Computed values

Formula	Case	Method	Remark	Harmonic wavenumber [cm-1]
Si(001)-(2×1):H surface	band of the bend of SiH bonded to two Si (mixed with the bend of H bonded to two Si; the lower in wavenumber of 2 such; one mode per cell) at the reacting site after the step H* + H* → H2(g) (with both atoms from the first of two neighbouring top atoms that aren't dimerised (SiH-H and SiH-H); each site atom also has an outer H), A_cell = 2.4 nm²	PBEsol	the product may have lower forms	493
OH-terminated amorphous SiO2 (4.1 OH nm⁻²)	band of the bend of OH bonded to Si (the highest in wavenumber of 4 such; one mode per cell) at the reacting site before the step O-H* + SiMe2(NMe2)2 → O-SiMe(NMe2)2* + CH4, A_cell = 1.5 nm²	PBEsol	such values missed their lab check in r2SCAN+rVV10; one small patch, and a learned potential made the glass	1176